{"formula": "Bi2MnFeO6", "sg": "R3", "case": "+1.5% biaxial strain in the (0001) plane", "xc": "SevenNet-l3i5 (machine-learned potential)", "energy relative to the unstrained cell [meV/atom]": 4.144, "mean in-plane stress, positive in tension [GPa]": 3.425}
{"formula": "ZrSr2O4", "sg": "Pbam", "case": "+1% biaxial strain in the (010) plane, other dimensions held", "xc": "rigid-ion Morse (force field)", "energy relative to the unstrained cell [meV/atom]": 2.373, "mean in-plane stress, positive in tension [GPa]": 2.405}
{"formula": "ZnCaO2", "sg": "P-4m2", "case": "-1.5% biaxial strain in the (001) plane", "xc": "MACE-MPA-0+D3(BJ) (machine-learned potential)", "energy relative to the unstrained cell [meV/atom]": 2.044, "mean in-plane stress, positive in tension [GPa]": -1.690}
{"formula": "wurtzite zinc(II) selenide", "sg": "P63mc", "case": "+1.5% biaxial strain in the (0001) plane", "xc": "Stillinger-Weber (force field)", "energy relative to the unstrained cell [meV/atom]": 3.535, "mean in-plane stress, positive in tension [GPa]": 1.722}